At the transition-state theory on rev-vdW-DF2//r2SCAN+rVV10 (no better than guessing on published processes) level, the initial uptake of HfCl4 after the inhibitor dichlorodimethylsilane (100 Pa; a layer with a one-molecule gap in each cell wherever it stays) on bare W(110) versus amorphous Si3N4 with 4.3 NH2 and 4.3 NH per nm² (precursor at 10 Pa) (remark: this method missed its lab check on sticking probabilities; first steps on ideal surfaces, not a film's selectivity; one patch of a glass that a learned potential made; the limits are for a further step that takes 1 s or no time; the slab has a lower form; this approach missed its lab check on selectivity; uptake on Si3N4 is rough; uptake on W(110) may be too high) shows a lower limit of log10 of the uptake-rate ratio W(110)/Si₃N₄ at 150 °C of 0.0 and a log10(uptake rate on W(110) / uptake rate on Si₃N₄) at 150 °C, upper limit of 3.0.
According to r2SCAN+rVV10, Pt(MeCp)Me3 adsorbed on bare Rh(111) (coverage 1.01 per nm², intact) (remark: this method missed its lab check; partly dissociated, with a bond stretched by over 18%) has a binding energy to the surface (negative if bound) of -2.48 eV.
According to r2SCAN + transition-state theory with r2SCAN vibrations, platinum-on-aluminum-site plus aluminum monovacancy pair in Pt₂Al₃ (space group P3̄m1) (remark: this method missed its lab check on diffusion in compounds; its lowest form is 2 × Al vacancy plus Pt interstitial) has a lg D of the defect itself, ⊥ c, 300 °C, D in cm² s⁻¹ of -12.2.
At the HSE06 level, W on Ga's site near the interface of amorphous SiO2 on amorphous InGaZnO4 (model 2) (2.5 Å into the amorphous InGaZnO4 from interface 1) (remark: one site in one model; one charge is only metastable; the glass itself may hold the carrier; includes a wider rearrangement of the stack; this method missed its lab check) shows a Fermi level above the amorphous InGaZnO₄ VBM at which charge states +3 and +2 have equal formation energy of 2.96 eV.
At the r2SCAN level, a Ga atom (bonded to 4 O; 3.44 Å from the defect) at interstitial H (charge +1; as a hydroxyl; nearest metals Ga at 2.3 Å, Zn at 2.5 Å, Zn at 2.6 Å, Ga at 2.6 Å and Zn at 2.8 Å) in amorphous InGaZnO4 (cooled at 270 K/ps) (remark: not checked against measurements; a learned potential made the glass; includes a lasting rearrangement of the glass; without the cell's charged background, about 0.2 eV higher per unit of positive charge; with the core hole its sign may differ) shows a Ga 1s XPS binding energy shift (initial-state approximation) referenced to the mean of all Ga sites in the defect-free film of 0.03 eV and a Ga 1s binding energy shift without final-state effects, relative to the same atom in the absence of the defect of 0.05 eV.
According to ωB97X-D3(BJ), gaseous S(NH2)2 (name: diamidosulfur) has a central atom–ligand distance d(S–N) of 1.675 Å and a N-S-N bond angle of 110 degrees.
At the HSE06 on r2SCAN geometries level, a Ga atom (bonded to 4 O; to 5 O without the defect; 2.94 Å from the defect) at interstitial H (charge +1; as a hydroxyl; nearest metals Zn at 2.4 Å, In at 2.6 Å, In at 2.6 Å, Ga at 2.9 Å and Ga at 3.0 Å) in amorphous oxide with a metal composition of In:Ga:Zn = 1:2:1 (remark: such values missed their lab check; a learned potential made the glass) shows a ⁷¹Ga quadrupole coupling constant (C_Q) of 6.0 MHz.
According to r2SCAN+rVV10, one He atom on free-standing graphene with a 21.8° tilt boundary of pentagons and heptagons (at the transition state for passing through) has a frozen-sheet ν̃_harm of the highest guest mode of 1636 1/cm, a 2nd highest guest harmonic frequency in the rigid-sheet approximation of 1351 1/cm and an imaginary frequency νi of the reaction-coordinate mode (fixed membrane) of 815 1/cm.
At the r2SCAN with spin–orbit coupling level, C15b AuBe₅ (r2SCAN structure) shows a product of bulk resistivity and electron mean free path, ρ₀λ, for constant mean free path of 13.5 ×10⁻¹⁶ Ω m².
According to rev-vdW-DF2 on r2SCAN+rVV10 geometries, an Nb adatom on suspended graphene with a double vacancy in which 4 of the edge carbons are substituted by O (remark: the same calculation in r2SCAN+rVV10 missed its lab check; a lower state that displaces an atom of the sheet isn't counted) has a −ΔE_ads at the most stable site, relative to the free atom of 4.63 eV and an energy at the most stable site relative to an adatom on the pristine sheet of -3.16 eV.
According to optB88-vdW//r2SCAN+rVV10, the reaction [C6H6N]* + HfCl4 → Cl* + [C6H6N]HfCl3 at a full inhibitor layer of aniline (bound by aniline + OH* → C6H6N* + H2O; 4.2 per nm²) on Cu₂O(100) with 5.6×10¹⁴ cm⁻² bridging OH (copper native oxide model) (1.43 nm² cell) (remark: not checked against measurements; in the adsorbed product the ligand only bridges to the surface) has a reaction energy from the separated reactants to the adsorbed products of 0.53 eV.
According to r2SCAN+rVV10, Ta(NMe2)5 adsorbed on 4H-SiC(0001), with one OH on each top Si atom (coverage 1.02 per nm², intact) (remark: an idealized termination) has a Bader net charge on the adsorbed molecule or its fragments of 0.03 e and a vacuum energy level shift on adsorption of -0.30 eV.
According to PBE0-D3(BJ)//ωB97X-D3(BJ), the gas-phase dissociative ionization e⁻ + GeMe3(OSiH3) → GeMe3⁺ + SiH3O + 2 e⁻ (remark: not checked against measurements) has a thermochemical reaction threshold ΔE(0 K) of 10.90 eV.
At the PBEsol ΔSCF on r2SCAN geometries level, the As-Ge pair (As_{Si}–Ge_{Si}) in Si (silicon) (charge +1, atom: Si with 3 Si at 2.35 to 2.36 Å and 1 As at 2.41 Å, 2.4 Å from the defect) (remark: such values missed their lab check; one k-point can split like atoms by about 0.3 eV; the frozen core may make Si's shifts 10 to 20% too large) shows a Si 2p core-level shift relative to the perfect crystal of 0.71 eV.
At the r2SCAN+rVV10 level, a threefold-coordinated Ga atom with one dangling bond and three N neighbours, near the interface between Al₂O₃ and Al₀.₂₅Ga₀.₇₅N(0001) (0.9 Å into the Al0.25Ga0.75N from interface 1, the Ga face, (0001), of Al0.25Ga0.75N against Al2O3, total charge 0, reaction: Ga• + HF → Ga-F + H) (remark: one path at one site in one model; the released atom ends up bonded, not free; the reactants have a lower arrangement; not checked against measurements) shows an Ea (forward) of 0.77 eV and a reaction energy of 0.15 eV.
At the r2SCAN level, 3C-SiC (F-43m) with Bi on 3.12% of the Si sites (1.5×10²¹ cm⁻³) (periodic array of neutral dopants, at the undoped r2SCAN lattice, no spin-orbit coupling) (remark: the same calculation in HSE06 missed its lab check) shows a calculated ΔEg on doping (host-like band edges) of 0.022 eV.
According to rev-vdW-DF2, the reaction TiCpCl3* + H* → TiCpCl2* + HCl* on Al-terminated γ-TiAl(110) (remark: this method missed its lab check; probably too high; only an estimate, as no saddle converged; the top lies below the separated reactants or products) has a reaction barrier referenced to the separately adsorbed reactants of 0.78 eV.
At the transition-state theory on r2SCAN+rVV10 level, the reaction Ru(tmm)(CO)3 → Ru(tmm)(CO)2* + CO* (Ru(tmm)(CO)3 = tricarbonyl(trimethylenemethane)ruthenium) at a full inhibitor layer of acetylacetone (enol) (bound by Hacac → C5H7O2* + ½ H2; 3.3 per nm²), less one molecule per cell, on clean (110) facet of Mo (1.54 nm² cell, gas at 10 Pa) (remark: not checked against measurements; from a constrained structure, not a true saddle; the product can fall back, so it assumes a further step that takes 1 s; the top may be a constrained point on the way into the layer; with estimated vibrations) shows a log10 of net reaction events per site per second at 150 °C, disregarding competing reactions of 0.1, a log10 of net reaction events per site per second at 250 °C, disregarding competing reactions of -0.7 and a log10 of net reaction events per site per second at 350 °C, disregarding competing reactions of -2.8.
At the LAK on r2SCAN geometries level, aluminum-doped germanium (Fd-3m) with a substitutional dopant concentration of 2.0×10²⁰ cm⁻³ (0.463 at.%) (periodic array of neutral dopants, at the undoped r2SCAN lattice, no spin-orbit coupling, conduction band edge taken at L) (remark: the same calculation in HSE06 missed its lab check) shows a calculated ΔEg on doping (host-like band edges) of -0.007 eV.
At the HSE06 on r2SCAN geometries level, an O atom (bonded to 3 In; 3.07 Å from the defect) at an O vacancy holding one H (charge -1; as H on metal; the missing O was bonded to 4 In; nearest metals In at 2.2 Å, In at 2.4 Å, In at 2.5 Å, In at 2.6 Å and In at 2.6 Å) in amorphous oxide with a metal composition of In:Ga:Zn = 10:1:1 (remark: such values missed their lab check; a learned potential made the glass; it may ionize in a larger cell; metals trap two of the electrons, and in HSE06 such forms are almost never as stable as charge +1) shows an electric quadrupole coupling constant C_Q of the O-17 nucleus of 5.07 MHz.
At the r2SCAN+rVV10 level, wurtzite GaN with Be on 12.5% of the cation sites and compensating vacancies on 4.17% of the N sites (stress-free, one quasi-random Ga42Be6N46 cell) shows a mass per unit volume of 5.688 g/cm³, an effective frequency of polar phonons polarised perpendicular to c of 571 1/cm and an effective polar-mode frequency along the c-axis of 547 1/cm.
At the CCSD(T)//ωB97X-D3(BJ) level, dissociative ionization of gas-phase SnCl₃I by electron impact to give SnCl₃⁺ + I + 2e⁻ (remark: not checked against measurements) shows a thermochemical reaction threshold ΔE(0 K) of 11.08 eV.
At the optB88-vdW//rev-vdW-DF2 level, Ta(HF)(NH) adsorbed on the N-terminated (101̄1) surface of ε-TaN (remark: the same calculation in rev-vdW-DF2 missed its lab check; some starts fell apart, so it may be short-lived) shows an E_f (vs. Ta(s), HF(g), NH₃(g), H₂(g)) of -1.37 eV.
At the a mean-field microkinetic model on RPBE//rev-vdW-DF2 (worse than guessing on published processes) level, thermal ALD of RuSi on Ru/Si-terminated CsCl-type RuSi(110) from Ru3(CO)12, then SiH2I2 (doses: 10 Pa for 2 s then 100 Pa for 10 s, with 5 s purges) (remark: this model missed its lab check; growth from the precursor alone may be false; the model has no sink for the precursor's carbon, so any that stays limits growth; some by-products' volatility is assumed; unlimited, CVD-like growth from an endless supply of gas, off the film's composition) shows a net number of Ru atoms deposited per unit area per cycle at 200 °C of 5500 atoms/nm², a net number of Si atoms deposited per unit area per cycle at 200 °C of 8300 atoms/nm², a net number of Ru atoms deposited per unit area per cycle at 300 °C of 150000 atoms/nm², a net number of Si atoms deposited per unit area per cycle at 300 °C of 18000 atoms/nm², a net number of Ru atoms deposited per unit area per cycle at 400 °C of 140000 atoms/nm² and a net number of Si atoms deposited per unit area per cycle at 400 °C of 47000 atoms/nm².